Calculated properties

## clean Ta(110), surface Ta atom (bonded to H and 10 Ta; level with the adsorbate-free surface's top heavy atom) beside reacted Ru(EtCp)2 (split into C14H17Ru (on Ta) and H (on Ta)), coverage 0.81 per nm²
RPBE ΔSCF on r²SCAN+rVV10 geometries results
remark: its lab check passed, but had no case like this; other products may be lower
Ta 4f7/2 core-level binding energy relative to EF (calibrated against one experimental peak): 21.97 eV
Ta 4f7/2 chemical shift referenced to the substrate's own Ta 4f7/2 line: 0.40 eV